We ran RPBE//r²SCAN+rVV10 on the etch step *IrF4 + *F → IrF5(g) (the Ir is an adatom, and takes F from the terrace) on Ir(111) with its terrace covered by 3.9 F per nm² (cell area 1.02 nm²) (remark: not checked against measurements; the open-shell product is less sure) and found that its ΔE to the separated products is 1.79 eV, its energy to desorb the gaseous product is 1.60 eV and its desorption energy of the gaseous product relative to its most stable adsorbed state found is 1.58 eV.